DFT results

[transition-state theory with Eckart tunneling on CCSD(T)//ωB97X-D3(BJ) (ωB97X-V for some structures)] gas-phase proton-transfer reaction WCl6 + CH3OH → W(CH3O)Cl5 + HCl (remark: the same calculation in ωB97M-V missed its lab check on rates; part of the path wasn't followed, so the barrier may be higher; its basis overbinds saddles with such heavy atoms, so the barrier is probably too low): log10 of the rate constant in cm³ molecule⁻¹ s⁻¹ (100 °C, high-pressure limit) = -22.9, log10 of the rate constant in cm³ molecule⁻¹ s⁻¹ (200 °C, high-pressure limit) = -20.9, log10 of the rate constant in cm³ molecule⁻¹ s⁻¹ (300 °C, high-pressure limit) = -19.6, log10 of the rate constant in cm³ molecule⁻¹ s⁻¹ (400 °C, high-pressure limit) = -18.6
[transition-state theory with Eckart tunneling on ωB97M-V//ωB97X-D3(BJ)] gas-phase proton-transfer reaction SiH2Cl2 + (CH3)2NNH2 → SiH2ClNHN(CH3)2 + HCl (remark: this method missed its lab check on rates): log10 of the rate constant in cm³ molecule⁻¹ s⁻¹ (100 °C, high-pressure limit) = -19.9, log10 of the rate constant in cm³ molecule⁻¹ s⁻¹ (200 °C, high-pressure limit) = -18.9, log10 of the rate constant in cm³ molecule⁻¹ s⁻¹ (300 °C, high-pressure limit) = -18.2, log10 of the rate constant in cm³ molecule⁻¹ s⁻¹ (400 °C, high-pressure limit) = -17.7
[transition-state theory with Eckart tunneling on PW6B95-D3(BJ)//ωB97X-D3(BJ)] gas-phase ligand-exchange reaction MoO2F2 + Si2H6 → MoH(O)2F + SiH3SiH2F (remark: not checked against measurements): log10 of the rate constant in cm³ molecule⁻¹ s⁻¹ (100 °C, high-pressure limit) = -23.4, log10 of the rate constant in cm³ molecule⁻¹ s⁻¹ (200 °C, high-pressure limit) = -21.4, log10 of the rate constant in cm³ molecule⁻¹ s⁻¹ (300 °C, high-pressure limit) = -20.1, log10 of the rate constant in cm³ molecule⁻¹ s⁻¹ (400 °C, high-pressure limit) = -19.2
[transition-state theory with Eckart tunneling on r2SCAN-D4//ωB97X-D3(BJ)] gas-phase reaction MoO2Br2 + Si(OCH3)(OSiH3)3 → MoO2(OSi(OSiH3)3)Br + CH3Br, second reactant: a molecular model of a methoxy group; surface modeled: silica (remark: not checked against measurements): log10 of the rate constant in cm³ molecule⁻¹ s⁻¹ (100 °C, high-pressure limit) = -42.6, log10 of the rate constant in cm³ molecule⁻¹ s⁻¹ (200 °C, high-pressure limit) = -37.2, log10 of the rate constant in cm³ molecule⁻¹ s⁻¹ (300 °C, high-pressure limit) = -33.7, log10 of the rate constant in cm³ molecule⁻¹ s⁻¹ (400 °C, high-pressure limit) = -31.1